First-principles data

* (101)-oriented alpha-cristobalite SiO2 with a silanol number of 4.9 OH/nm2 (all single silanols), reaction Sn-O-H* + SiCl4 → Sn-O-SiCl3* + HCl (next cycle's ligand exchange; following O-H* + SnCl4 → O-SnCl3* + HCl and then O-SnCl3* + H2O → O-SnCl2(OH)* + HCl and then O-SnCl2(OH)* + H2O → O-SnCl(OH)2* + HCl and then O-SnCl(OH)2* + H2O → O-Sn(OH)3* + HCl; the grafted Sn is bonded to one O and one OH of the surface), in-plane supercell area of 1.63 nm²: transition-state theory on r2SCAN+rVV10 (remark: this method missed its lab check on barriers; a higher saddle may lie on the way; the starting surface has a lower form) log10 of the rate constant of crossing the barrier in s⁻¹ (from the adsorbed state, 300 °C) 7.7, log10 of the rate constant of crossing the barrier in s⁻¹ (from the adsorbed state, 400 °C) 8.2
* non-crystalline In–Ga–Zn oxide with [In]:[Ga]:[Zn] = 1:3:2, Zn atom (bonded to 4 O; to 5 O without the defect; 1.95 Å from the defect) at an O vacancy (charge 0; the missing O was bonded to 2 Ga and 1 Zn; nearest metals Ga at 1.5 Å, Ga at 1.5 Å, Zn at 2.0 Å, Ga at 2.9 Å and Zn at 3.5 Å): DFT (r2SCAN) (remark: not checked against measurements; a learned potential made the glass; with the core hole its sign may differ) initial-state Zn 1s binding-energy shift (relative to its element's mean in the defect-free film) 0.79 eV, initial-state Zn 1s binding-energy shift (relative to the same atom without the defect) 0.87 eV
* V_Si near the interface of SiO2 on polar 4H-SiC surfaces (interface model 3), in 4H-SiC, 3.2 Å from interface 1 on the Si face (0001) facing SiO2, bonded to 4 C: DFT (r2SCAN) (remark: one site in one model; one charge is only metastable; the same calculation in HSE06 missed its lab check) transition level above valence band of 4H-SiC (-3/-4) 2.94 eV
* non-crystalline In–Ga–Zn oxide with [In]:[Ga]:[Zn] = 3:1:2, Zn atom (bonded to 5 O; 3.69 Å from the defect) at an O vacancy holding two H (charge +2; as one H on metal and a hydroxyl; the missing O was bonded to 4 In; nearest metals In at 2.1 Å, In at 2.3 Å, In at 2.3 Å, In at 2.6 Å and Ga at 3.5 Å): LAK on r2SCAN geometries (remark: such values missed their lab check; a learned potential made the glass) quadrupole coupling C_Q of ⁶⁷Zn 18.6 MHz